compound  symmetry  case  functional  V/N [Å^3/atom]
Sr4Au3Sb  I4/mmm  -2% biaxial strain in the (001) plane  r2SCAN+SOC  28.3
IrPt4Ni3  I4/mmm  -  r2SCAN+rVV10  13.4